DFT results

With DFT-r2SCAN, we obtain for La3Ru4Ir4B6 (Fmmm) a magnetic moment per atom of 0.0 μB/atom.
Calculations on LiAgAl2S4 (I-4) with DFT-r2SCAN yield a magnetic moment per atom of 0.0 μB/atom.
With DFT-r2SCAN, we obtain for Li3O (lithium oxide) (R-3c) a magnetic moment per atom of 0.0 μB/atom.
Calculations on B2Hf2N2Sc (P63/mmc) with optB86b-vdW yield a magnetic moment per atom of 0.0 μB/atom.
Calculations on iron dioxide (I-42d) with r2SCAN+U yield a magnetic moment per atom of 0.0 μB/atom.
Calculations on As2O9Si3 (P-62c) with DFT-r2SCAN yield a magnetic moment per atom of 0.0 μB/atom.
With DFT-r2SCAN, we obtain for the Fe-Ni compound FeNi5 (Cmmm) a magnetic moment per atom of 1.1 μB/atom.
With DFT-r2SCAN, we obtain for CsInO2 (cesium indium oxide) (Pnma) a magnetic moment per atom of 0.0 μB/atom.
Calculations on Ag2AsCuS4 (C2) with DFT-HSE06 yield a magnetic moment per atom of 0.0 μB/atom.
Calculations on Cs4GeSnTe8Zn2 (F222) with r2SCAN+rVV10 yield a magnetic moment per atom of 0.0 μB/atom.
Calculations on Pb3W2O9 (R-3c) with r2SCANh yield a magnetic moment per atom of 0.0 μB/atom.
With DFT-r2SCAN, we obtain for K2BaBeI6 (potassium barium beryllium iodide) (Cmc21) a magnetic moment per atom of 0.0 μB/atom.
With DFT-r2SCAN, we obtain for GeLi2MgTe4 (I-4) a magnetic moment per atom of 0.0 μB/atom.
Calculations on N7Si2Ti4 (P-3m1) with DFT-PBEsol yield a magnetic moment per atom of 0.0 μB/atom.
With DFT-r2SCAN, we obtain for ScCoAlSi (scandium cobalt aluminum silicide) (Cmc21) a magnetic moment per atom of 0.0 μB/atom.
Calculations on the Mn-Ta-Al compound Mn2TaAl (Fm-3m) with DFT-r2SCAN yield a magnetic moment per atom of 1.2 μB/atom.